Computed values

Q: What does DFT (r2SCAN) give for vacancy-mediated Ga diffusion on the Sc sublattice in bixbyite Sc<sub>2</sub>O<sub>3</sub> (path: the lowest for long-range travel, charge -3) (remark: a rival form or path lies close; not checked against measurements)?
A: The lowest principal value of the saddle's elastic dipole less the ground state's orientation average (positive if it expands the crystal) is -9.7 eV, the middle principal value of the saddle's elastic dipole less the ground state's orientation average (positive if it expands the crystal) is -2.8 eV and the highest principal value of the saddle's elastic dipole less the ground state's orientation average (positive if it expands the crystal) is 4.5 eV.

Task: estimate the DFT (r2SCAN) result for Si interstitial migration in rhombohedral LaAlO<sub>3</sub> (path: the lowest for long-range travel, charge 0) (remark: rough, as the host's stress is far from linear; depends on the cell's size; a rival form or path lies close; not checked against measurements).
Answer: lowest principal value of the saddle's elastic dipole less the ground state's orientation average (positive if it expands the crystal) 0.5 eV, middle principal value of the saddle's elastic dipole less the ground state's orientation average (positive if it expands the crystal) 11.4 eV and highest principal value of the saddle's elastic dipole less the ground state's orientation average (positive if it expands the crystal) 39.8 eV

Task: estimate the DD-r2SCAN result for Ge interstitial migration in zinc blende GaP (space group F-43m, no. 216) (path: the lowest for long-range travel, charge 0) (remark: a rival form or path lies close; not checked against measurements).
Answer: lowest principal value of the saddle's elastic dipole less the ground state's orientation average (positive if it expands the crystal) -7.1 eV, middle principal value of the saddle's elastic dipole less the ground state's orientation average (positive if it expands the crystal) -1.8 eV and highest principal value of the saddle's elastic dipole less the ground state's orientation average (positive if it expands the crystal) 9.5 eV

Task: estimate the hybrid DFT (HSE06) result for vacancy-mediated La diffusion on the Al sublattice in cubic AlAs (path: the lowest for long-range travel, charge -3) (remark: not checked against measurements).
Answer: lowest principal value of the saddle's elastic dipole less the ground state's orientation average (positive if it expands the crystal) -12.4 eV, middle principal value of the saddle's elastic dipole less the ground state's orientation average (positive if it expands the crystal) 1.1 eV and highest principal value of the saddle's elastic dipole less the ground state's orientation average (positive if it expands the crystal) 2.5 eV

Task: estimate the DFT (r2SCAN) result for Li migration by the interstitial mechanism in zinc-blende ZnS (space group F-43m) (path: the lowest for long-range travel, charge +1) (remark: not checked against measurements).
Answer: lowest principal value of the saddle's elastic dipole less the ground state's orientation average (positive if it expands the crystal) -0.9 eV, middle principal value of the saddle's elastic dipole less the ground state's orientation average (positive if it expands the crystal) 1.5 eV and highest principal value of the saddle's elastic dipole less the ground state's orientation average (positive if it expands the crystal) 1.5 eV

Q: What does DFT-PBEsol give for vacancy-mediated Au diffusion on the Al sublattice in cubic Al (space group Fm-3m, no. 225) (path: the lowest for long-range travel) (remark: a rival form or path lies close; this method missed its lab check)?
A: The lowest principal value of the saddle's elastic dipole less the ground state's orientation average (positive if it expands the crystal) is -0.2 eV, the middle principal value of the saddle's elastic dipole less the ground state's orientation average (positive if it expands the crystal) is 1.3 eV and the highest principal value of the saddle's elastic dipole less the ground state's orientation average (positive if it expands the crystal) is 4.6 eV.

Task: estimate the hybrid DFT (HSE06) result for K interstitial migration in orthorhombic Si<sub>2</sub>N<sub>2</sub>O (space group Cmc2<sub>1</sub>, no. 36) (path: the lowest for long-range travel along one line, charge +1) (remark: not checked against measurements).
Answer: lowest principal value of the saddle's elastic dipole less the ground state's orientation average (positive if it expands the crystal) -4.9 eV, middle principal value of the saddle's elastic dipole less the ground state's orientation average (positive if it expands the crystal) -0.6 eV and highest principal value of the saddle's elastic dipole less the ground state's orientation average (positive if it expands the crystal) 8.4 eV

Task: estimate the hybrid DFT (HSE06) result for Pt interstitial migration in tetragonal HfSiO<sub>4</sub> (space group I4<sub>1</sub>/amd, no. 141) (path: the lowest for long-range travel along one line, charge 0) (remark: not checked against measurements).
Answer: lowest principal value of the saddle's elastic dipole less the ground state's orientation average (positive if it expands the crystal) -0.4 eV, middle principal value of the saddle's elastic dipole less the ground state's orientation average (positive if it expands the crystal) 0.8 eV and highest principal value of the saddle's elastic dipole less the ground state's orientation average (positive if it expands the crystal) 6.3 eV

Q: What does hybrid DFT (HSE06) give for W interstitial migration in argutite (GeO<sub>2</sub>) (path: the lowest for long-range travel along one line, charge +3) (remark: a rival form or path lies close; the supercell may bias an open shell's anisotropy; not checked against measurements)?
A: The lowest principal value of the saddle's elastic dipole less the ground state's orientation average (positive if it expands the crystal) is -24.7 eV, the middle principal value of the saddle's elastic dipole less the ground state's orientation average (positive if it expands the crystal) is -13.4 eV and the highest principal value of the saddle's elastic dipole less the ground state's orientation average (positive if it expands the crystal) is 15.5 eV.

Q: What does DFT (r2SCAN) give for vacancy-mediated S diffusion on the O sublattice in tetragonal ZrSiO<sub>4</sub> (space group I4<sub>1</sub>/amd, no. 141) (path: the lowest for long-range travel, charge +2) (remark: not checked against measurements)?
A: The lowest principal value of the saddle's elastic dipole less the ground state's orientation average (positive if it expands the crystal) is -9.4 eV, the middle principal value of the saddle's elastic dipole less the ground state's orientation average (positive if it expands the crystal) is 12.2 eV and the highest principal value of the saddle's elastic dipole less the ground state's orientation average (positive if it expands the crystal) is 19.3 eV.

Q: What does DFT-PBEsol give for Ru interstitial migration in cubic Y<sub>2</sub>O<sub>3</sub> (space group Ia-3, no. 206) (path: the lowest for long-range travel, charge +1) (remark: a change of spin could lower the barrier; the supercell may bias an open shell's anisotropy; not checked against measurements)?
A: The lowest principal value of the saddle's elastic dipole less the ground state's orientation average (positive if it expands the crystal) is -5.6 eV, the middle principal value of the saddle's elastic dipole less the ground state's orientation average (positive if it expands the crystal) is 7.2 eV and the highest principal value of the saddle's elastic dipole less the ground state's orientation average (positive if it expands the crystal) is 9.5 eV.

Task: estimate the hybrid DFT (HSE06) result for K interstitial migration in ZB InP (path: the lowest for long-range travel, charge +1) (remark: the same calculation in r2SCAN missed its lab check).
Answer: lowest principal value of the saddle's elastic dipole less the ground state's orientation average (positive if it expands the crystal) -6.6 eV, middle principal value of the saddle's elastic dipole less the ground state's orientation average (positive if it expands the crystal) 7.5 eV and highest principal value of the saddle's elastic dipole less the ground state's orientation average (positive if it expands the crystal) 7.5 eV

Q: What does DFT (r2SCAN) give for vacancy-mediated S diffusion on the O sublattice in θ-Al<sub>2</sub>O<sub>3</sub> (path: the lowest for long-range travel along one line, charge +2) (remark: a rival form or path lies close; not checked against measurements)?
A: The lowest principal value of the saddle's elastic dipole less the ground state's orientation average (positive if it expands the crystal) is -21.0 eV, the middle principal value of the saddle's elastic dipole less the ground state's orientation average (positive if it expands the crystal) is 4.3 eV and the highest principal value of the saddle's elastic dipole less the ground state's orientation average (positive if it expands the crystal) is 7.4 eV.

Q: What does hybrid DFT (HSE06) give for vacancy-mediated Sc diffusion on the Zn sublattice in wurtzite ZnO (path: the lowest for long-range travel within one plane, charge -1) (remark: a rival form or path lies close; not checked against measurements)?
A: The lowest principal value of the saddle's elastic dipole less the ground state's orientation average (positive if it expands the crystal) is -1.5 eV, the middle principal value of the saddle's elastic dipole less the ground state's orientation average (positive if it expands the crystal) is 2.0 eV and the highest principal value of the saddle's elastic dipole less the ground state's orientation average (positive if it expands the crystal) is 6.2 eV.

Q: What does RPBE give for vacancy-mediated Pd diffusion on the W sublattice in bcc W (path: the lowest for long-range travel) (remark: the same calculation in PBEsol missed its lab check)?
A: The lowest principal value of the saddle's elastic dipole less the ground state's orientation average (positive if it expands the crystal) is -3.8 eV, the middle principal value of the saddle's elastic dipole less the ground state's orientation average (positive if it expands the crystal) is 3.8 eV and the highest principal value of the saddle's elastic dipole less the ground state's orientation average (positive if it expands the crystal) is 5.9 eV.

Task: estimate the DFT-PBEsol result for vacancy-mediated vanadium diffusion on the Co sublattice in α-Co (path: the lowest for long-range travel) (remark: a rival form or path lies close; the same calculation in RPBE missed its lab check).
Answer: lowest principal value of the saddle's elastic dipole less the ground state's orientation average (positive if it expands the crystal) -2.1 eV, middle principal value of the saddle's elastic dipole less the ground state's orientation average (positive if it expands the crystal) 3.3 eV and highest principal value of the saddle's elastic dipole less the ground state's orientation average (positive if it expands the crystal) 6.5 eV

Task: estimate the DFT-PBEsol result for vacancy-mediated Mg diffusion on the Ag sublattice in 3C-Ag (path: the lowest for long-range travel) (remark: this method missed its lab check).
Answer: lowest principal value of the saddle's elastic dipole less the ground state's orientation average (positive if it expands the crystal) -0.1 eV, middle principal value of the saddle's elastic dipole less the ground state's orientation average (positive if it expands the crystal) 0.8 eV and highest principal value of the saddle's elastic dipole less the ground state's orientation average (positive if it expands the crystal) 6.2 eV

Task: estimate the hybrid DFT (HSE06) result for Mn interstitial migration in rock salt MgO (path: the lowest for long-range travel, charge +2) (remark: a rival form or path lies close; the supercell may bias an open shell's anisotropy; not checked against measurements).
Answer: lowest principal value of the saddle's elastic dipole less the ground state's orientation average (positive if it expands the crystal) -18.2 eV, middle principal value of the saddle's elastic dipole less the ground state's orientation average (positive if it expands the crystal) 8.6 eV and highest principal value of the saddle's elastic dipole less the ground state's orientation average (positive if it expands the crystal) 10.4 eV

Q: What does RPBE give for Co migration by the vacancy mechanism in Ta (space group Im-3m) (path: the lowest for long-range travel, on Ta's site, paired with a vacancy of Ta) (remark: the same calculation in PBEsol missed its lab check)?
A: The lowest principal value of the saddle's elastic dipole less the ground state's orientation average (positive if it expands the crystal) is 2.9 eV, the middle principal value of the saddle's elastic dipole less the ground state's orientation average (positive if it expands the crystal) is 2.9 eV and the highest principal value of the saddle's elastic dipole less the ground state's orientation average (positive if it expands the crystal) is 5.3 eV.

Q: What does hybrid DFT (HSE06) give for Ge interstitial migration in cuprite Cu<sub>2</sub>O (path: the lowest for long-range travel, charge +2) (remark: a rival form or path lies close; not checked against measurements)?
A: The lowest principal value of the saddle's elastic dipole less the ground state's orientation average (positive if it expands the crystal) is -5.4 eV, the middle principal value of the saddle's elastic dipole less the ground state's orientation average (positive if it expands the crystal) is -5.4 eV and the highest principal value of the saddle's elastic dipole less the ground state's orientation average (positive if it expands the crystal) is -1.9 eV.